Computed values

Q: What does RPBE on r2SCAN geometries give for diffusion of interstitial Sc in Ta5N6 (P63/mcm) (remark: not checked against measurements; a lower path may be missing; may be a little too low, as the path may rely on the cell's periodic images)?
A: The migration barrier (within the (001) plane) is 4.22 eV, the upper bound on the migration barrier (in all three dimensions) is 6.42 eV and the solution energy at the highest saddle (against bulk Sc) is 3.31 eV.

Q: What does PBEsol give for diffusion of the pair of substitutional F and a vacancy on N sites along the Σ5 (310)[001] symmetric tilt grain boundary in rock-salt TiN (remark: not checked against measurements)?
A: The migration barrier (along [001]) is 3.04 eV, the migration barrier (along [1-30]) is 2.67 eV, the migration barrier in the easiest direction minus the bulk's is -0.23 eV and the migration barrier in the easiest direction minus the bulk's, plus the segregation energy is -2.15 eV.

Task: estimate the RPBE on r2SCAN geometries result for diffusion of interstitial Pd in cobalt disilicide (Fm-3m) (remark: not checked against measurements; a structure wasn't relaxed in its final electronic state).
Answer: migration barrier (in all three dimensions) 2.55 eV, solution energy at the highest saddle (against bulk Pd) 2.54 eV, energy of the true interstitial above the lowest form, where it takes a host atom's site 0.48 eV and migration barrier as a true interstitial, never resting on a host atom's site 3.78 eV

Q: What does r²SCAN give for vacancy-mediated Si self-diffusion in rhodium silicide (Pnma) (self-diffusion, cell setting with b < a < c) (remark: not checked against measurements; a lower path may be missing; activation energies built on it missed their lab check)?
A: The migration barrier (along [010]) is 1.21 eV and the upper bound on the migration barrier (in all three dimensions) is 1.66 eV.

Q: What does r²SCAN give for diffusion of interstitial Be in rhombohedral perovskite lanthanum aluminate (path: the lowest for long-range travel, charge +2) (remark: not checked against measurements)?
A: The migration barrier is 1.11 eV.

Q: What does r²SCAN give for vacancy-assisted Sb migration in aluminum (Fm-3m) (on the Al sublattice, in a pair with one Al vacancy) (remark: not checked against measurements)?
A: The migration barrier (in all three dimensions) is 0.82 eV, the top of the highest hop in which the guest moves (above the lowest guest-vacancy pair) is 0.40 eV and the solute-vacancy binding energy (positive if they attract) is 0.38 eV.

Q: What does PBEsol on r2SCAN geometries give for vacancy-assisted Rh migration in niobium carbide (Fm-3m) (on the C sublattice, in a pair with one C vacancy) (remark: not checked against measurements; the ideal crystal is unstable in this method; activation energies built on it missed their lab check)?
A: The migration barrier (in all three dimensions) is 2.72 eV and the top of the highest hop in which the guest moves (above the lowest guest-vacancy pair) is 1.90 eV.

Q: What does RPBE on r2SCAN geometries give for vacancy-assisted Fe migration in tantalum nitride (P-62m) (on the Ta sublattice, in a pair with one Ta vacancy) (remark: not checked against measurements; activation energies built on it missed their lab check)?
A: The migration barrier (along [001]) is 3.43 eV, the upper bound on the migration barrier (within the (001) plane) is 4.02 eV, the upper bound on the migration barrier (in all three dimensions) is 4.45 eV and the top of the highest hop in which the guest moves (above the lowest guest-vacancy pair) is 2.50 eV.

Task: estimate the optB86b-vdW on r2SCAN geometries result for vacancy-assisted Co migration in IrAl (Pm-3m) (on the Al sublattice, in a pair with one Al vacancy) (remark: not checked against measurements; activation energies built on it missed their lab check).
Answer: migration barrier (in all three dimensions) 2.68 eV and top of the highest hop in which the guest moves (above the lowest guest-vacancy pair) 2.68 eV

Task: estimate the PBEsol on r2SCAN geometries result for vacancy-assisted Sn migration in zirconium carbide (Fm-3m) (on the C sublattice, in a pair with one C vacancy) (remark: not checked against measurements; activation energies built on it missed their lab check).
Answer: migration barrier (in all three dimensions) 3.07 eV and top of the highest hop in which the guest moves (above the lowest guest-vacancy pair) 2.46 eV

Q: What does optB86b-vdW on r2SCAN geometries give for diffusion of interstitial Ir in tantalum carbide (Fm-3m) (remark: not checked against measurements)?
A: The migration barrier (in all three dimensions) is 1.93 eV, the solution energy at the highest saddle (against bulk Ir) is 11.01 eV, the energy of the true interstitial above the lowest form, where it takes a host atom's site is 0.49 eV and the migration barrier as a true interstitial, never resting on a host atom's site is 1.45 eV.

Task: estimate the r²SCAN result for vacancy-assisted Ta migration in zirconium diboride (P6/mmm) (on the Zr sublattice, in a pair with one Zr vacancy) (remark: not checked against measurements; activation energies built on it missed their lab check).
Answer: migration barrier (within the (001) plane) 6.94 eV, upper bound on the migration barrier (in all three dimensions) 8.38 eV and top of the highest hop in which the guest moves (above the lowest guest-vacancy pair) 6.94 eV